crystal; symmetry; theory; result
Cs6InAs3; P21/m; DFT (PBE); net moment 0.00 μB per atom
ThSe3; P21/m; HSE06 hybrid DFT; calculated band gap 1.92 eV
Ni5SnSiP3; Cmc21; r2SCAN meta-GGA; net moment 0.00 μB per atom
CsLuHf2O6; P-31m; HSE06 hybrid DFT; calculated least direct gap 6.06 eV